Simulation summary

According to r2SCAN meta-GGA, HfTa₃Fe₈ in No. 160 has a ρ × λ (worst axis) of 17.7 ×10⁻¹⁶ Ω m² and a degree of spin polarization of the current of -13 %.
According to r2SCAN meta-GGA, Zr₃NbMn₈ in No. 8 has a ρ × λ (worst axis) of 28.1 ×10⁻¹⁶ Ω m² and a degree of spin polarization of the current of 11 %.